Simulation summary

compound  symmetry  case  method  remark  surface energy [J m⁻²]  measured
TiO2  Pnma  (010)-oriented surface, slab thickness = 5.5 Å  DFT (LDA)  -  0.45  TiO2 (rutile, P42/mnm): mean surface energy 2.2 J/m² (surface enthalpy)
zinc-blende CdS  F-43m  (110) surface, 8.3 Å film  Stillinger-Weber (force field)  -  0.92  -
CaCo2As2  I4/mmm  (101) surface, 11.2 Å film  SevenNet-l3i5 (machine-learned potential)  -  0.74  -
AuFeSe2  R3m  (11-20)-oriented surface, slab thickness = 4.1 Å  DFT-PBE  -  0.14  -
KInS2  R-3m  (11-20)-oriented surface, slab thickness = 7.8 Å  DFT-PBEsol  -  0.27  -
ScAlN2  R-3m  (11-20) surface, 6.1 Å film  SCAN  doubtful: it includes the strain energy of another functional's geometry  2.64  -
ordered In0.5Al0.5Sb0.5As0.5  P3m1  (11-20)-oriented surface, slab thickness = 10.9 Å  PET-MAD-S 1.6 (machine-learned potential)  -  0.54  -
Cs2CuNbSe4  Fddd  (100)-oriented surface, slab thickness = 4.3 Å  DFT-PBE  doubtful: it includes the strain energy of another functional's geometry  0.77  -
monoclinic Ga2S3  Cc  (010)-oriented surface, slab thickness = 9.6 Å  DFT-PBE  doubtful: it includes the strain energy of another functional's geometry  0.46  -
ordered Cd0.5Zn0.5Se0.5Te0.5  R3m  (11-20)-oriented surface, slab thickness = 6.3 Å  DFT (LDA)  -  0.33  -
YScN2  P4/mmm  (110)-oriented surface, slab thickness = 4.7 Å  DFT-PBE  doubtful: it includes the strain energy of another functional's geometry  0.86  -
hcp Ru  -  (11-20)-oriented surface, slab thickness = 9.5 Å  EAM (force field)  -  3.16  -
WTeO6  R-3  (10-10)-oriented surface, slab thickness = 5.9 Å  DFT (r2SCAN)  doubtful: it includes the strain energy of another functional's geometry  0.88  -
Sc3RuC4  Immm  (100)-oriented surface, slab thickness = 4.9 Å  MACE-MPA-0 (machine-learned potential)  -  1.79  -
Sr2HfSnO6  I4/m  (100)-oriented surface, slab thickness = 5.8 Å  SevenNet-0+D3(BJ) (machine-learned potential)  -  1.25  -
ordered Ga0.6Al0.4P0.8As0.2  Cm  (010)-oriented surface, slab thickness = 5.8 Å  MACE-MPA-0 (machine-learned potential)  -  0.74  -
ZnAg3  P63/mmc  (0001)-oriented surface, slab thickness = 4.6 Å  MACE-MPA-0 (machine-learned potential)  -  0.67  -
TaGe2Sb  R3m  (11-20)-oriented surface, slab thickness = 5.5 Å  DFT-PBEsol  -  0.86  -
PdTe2  P-3m1  (10-10) surface, 14.1 Å film  DFT-PBEsol  doubtful: it includes the strain energy of another functional's geometry  0.63  -
ZrNb  P21/m  (001) surface, 5.7 Å film  DFT-PBEsol  -  1.88  -
L12 PtFe3  -  (111)-oriented surface, slab thickness = 6.5 Å  DFT (LDA)  doubtful: it includes the strain energy of another functional's geometry  2.51  -
CoNi4Al5  P4/mmm  (110)-oriented surface, slab thickness = 6.0 Å  DFT-PBEsol  -  1.92  -
RuPdSi4  R-3m  (11-20)-oriented surface, slab thickness = 6.0 Å  PET-OMat-S (machine-learned potential)  -  1.14  -
fluorite-type FeSi2  -  (111)-oriented surface, slab thickness = 6.2 Å  RPBE  doubtful: it includes the strain energy of another functional's geometry  1.20  -